Q: What does r²SCAN give for GaTeCl (Pnnm, orthorhombic)?
A: The electron effective mass is 0.47 m0.

Q: What does r²SCAN+D4 give for GaGe₂Te (P-3m1, trigonal)?
A: The electron effective mass is 0.19 m0.

Q: What does r²SCAN+rVV10 give for SrAl2C2 (P-3m1)?
A: The electron effective mass is 0.37 m0.

Q: What does r²SCAN+rVV10 give for In2P2S6 (R3)?
A: The electron effective mass is 0.61 m0.

Q: What does r²SCAN+rVV10 give for Cs₂AuSbCl₆ (Fm-3m, cubic)?
A: The electron effective mass is 0.28 m0.

Task: estimate the r²SCAN result for Mg₃CdO₄ (Cmmm, orthorhombic).
Answer: electron effective mass 0.32 m0

Q: What does r²SCAN give for BaCd2As2 (P-3m1)?
A: The electron effective mass is 0.14 m0.

Q: What does r²SCAN+rVV10 give for AgNO₃·H₂O (C2, monoclinic)?
A: The electron effective mass is 0.99 m0.